Calculated properties

Formula & System & Method & Remark & Strain energy relative to the unstrained cell [meV per formula unit] & Average in-plane stress (tensile positive) [GPa] \\
\hline
perovskite compound KNbO$_3$ & (110) film at -2% biaxial strain, space group Amm2 & LDA & not checked against measurements & 47.6 & -6.8 \\